compound  symmetry  system  functional  remark  result
the first intermediate in the aqueous cleavage of the Si-O bond of Si(OH)3-OC2H5 (a cluster model of deposited SiO2) by water (helped by H3PO4)  -  3 further explicit waters, etchant at 1 mol/L, associative path; at this point: adduct  ωB97M-V/SMD//B3LYP-D4  -  Si-O Wiberg bond order (bond to the leaving group) 0.43; intrinsic atomic orbital charge on the central Si 1.88 e; intrinsic atomic orbital charge on the leaving O -0.57 e
zinc-blende GaP  F-43m  Te on P's site next to a vacancy of P, charge +1, spin 1/2, about C1 symmetry  PBEsol on HSE06 geometries  this charge is never the stable one  net spin on all the Ga atoms 0.63 electrons; net spin on all the P atoms 0.35 electrons; net spin on all the Te atoms 0.01 electrons
a Ge vacancy near the interface of SiO2 on Si0.75Ge0.25(110) strained to Si  -  6.5 Å into the Si0.75Ge0.25 from interface 2, at a site bonded to 1 Ge + 3 Si  HSE  one site in one model; includes a wider rearrangement of the stack; this method missed its lab check; includes rebonding  vertical level above valence band of Si0.75Ge0.25 (charge -1 to -2) 1.02 eV; relaxation energy after the vertical transition (charge -1 to -2) 0.23 eV; vertical level above valence band of Si0.75Ge0.25 (charge -2 to -1) 0.43 eV; relaxation energy after the vertical transition (charge -2 to -1) 0.35 eV; mass-weighted displacement ΔQ between the charge states (-1/-2) 6.3 amu^½ Å
elementary step *Al(CH3CH(CH2)CH3)(CH2CHCH2) → *Al(CH3CH(CH2)CH3) + *CH2CHCH2 on Ni2Al3(10-11) (Al termination)  -  -  harmonic transition-state theory on optB88-vdW//rev-vdW-DF2  the same calculation in rev-vdW-DF2 missed its lab check on barriers; the saddle has no imaginary mode on a rigid slab; the barrier may be too low, as DFT didn't follow the whole path  log10 of the forward rate constant in s⁻¹ (200 °C) 11.5; log10 of the forward rate constant in s⁻¹ (300 °C) 11.6; log10 of the forward rate constant in s⁻¹ (400 °C) 11.7; log10 of the backward rate constant in s⁻¹ (300 °C, per site at unit coverages) 5.7
wurtzite zinc monoxide  -  Si atom occupying an O lattice site (Si_{O})  r²SCAN  -  Bader charge of the Si atom (defect charge +6) 3.30 e; Bader charge of the Si atom (defect charge +4) 3.28 e; Bader charge of the Si atom (defect charge +2) 3.29 e
IrSi  Pnma  dissolved Sn, rich limits set by the pure elements or spontaneous vacancies, ignoring other compounds  r²SCAN  not checked against measurements  equilibrium activation energy of diffusion as an interstitial, from its most stable site (Ir-rich) 5.27 eV; equilibrium activation energy of diffusion as an interstitial, from its most stable site (Si-rich) 4.43 eV
surface reaction RuCl2(CO)3* → RuCl(CO)3* + Cl* on CsCl-type RuSi (110), Ru/Si-terminated, carrying 4.1 I per nm² beforehand  -  slab cell with a surface area of 0.97 nm²  RPBE//rev-vdW-DF2  any barrier to entering the layer is left out  energy of the transition state relative to the gas-phase reactant 0.69 eV
the reaction Cu(acac)2* + H* → Cu(acac)* + Hacac* on Al/Cu-terminated θ-CuAl2(101)  -  Hacac: acetylacetone (enol), acac: acetylacetonate  optB88-vdW//rev-vdW-DF2  the same calculation in rev-vdW-DF2 missed its lab check; the path may rise further; the barrier may be far too high, as the path may not begin at the reactant's lowest pose; only an estimate, as no saddle converged  activation barrier from the separately adsorbed reactants 1.44 eV
the aqueous conversion of [Sc(C2H4NO2)2(H2O)3]⁺ (capped octahedral, singlet, ligand bound by 2 amine N and 2 carboxyl O) to [Sc(C2H4NO2)(C2H5NO2)(OH)(H2O)2]⁺ (pentagonal bipyramidal, singlet, ligand bound by 1 amine N and 3 carboxyl O, protonated at amine N)  -  balanced by liquid water; ligand, in any protonation state: glycinate  ωB97M-V/SMD//B3LYP-D4 with no outer waters  not checked against measurements  standard Gibbs energy change at 25 °C 1.4 kJ/mol
β-Si3N4(0001) with a mixed termination of 6.0 OH nm⁻² and 6.0 NH nm⁻²  -  etch step (*N)2(*NH)Si(OH) + H2O(g) + H2O(g) → (*N)(*NH)Si(OH)2 + *NH + H2O(g) (H2O breaking the Si-N back bond (to *N), with a second H2O as the proton's relay), A_cell = 1.50 nm²  HSE06-D3(BJ)//r2SCAN+rVV10  one edge is a state of the slab's back; the surface is metastable, as it has a lower form  calculated gap of the thin slab with its surface states (before the step) 5.02 eV; highest occupied level of the slab (before the step, relative to vacuum) -7.26 eV; lowest unoccupied level of the slab (before the step, relative to vacuum) -2.24 eV; calculated gap of the thin slab with its surface states (after the step, with any gaseous product gone) 5.05 eV; highest occupied level of the slab (after the step, with any gaseous product gone, relative to vacuum) -6.91 eV; lowest unoccupied level of the slab (after the step, with any gaseous product gone, relative to vacuum) -1.86 eV
the reaction Si2H6* → 2 SiH3* on Ni/Si-terminated NiSi(111) precovered with 8.6 CO per nm²  -  1.16 nm² cell  rev-vdW-DF2  this method missed its lab check on clean surfaces' barriers; the saddle has no imaginary mode on a rigid slab; the surface itself rearranges; the layer rearranges into a higher form than its reference, and a lower one may exist; DFT didn't follow the whole path  energy of the transition state relative to the gas-phase reactant 1.57 eV
Ni(111) with a terrace Br coverage of 4.8 nm⁻²  -  etch step *NiBr + *Br → NiBr2(g) (the Ni is an adatom, and takes Br from the terrace), 0.83 nm² slab cell  RPBE//r2SCAN+rVV10  not checked against measurements; the open-shell product is less sure  desorption energy of the gaseous product 1.45 eV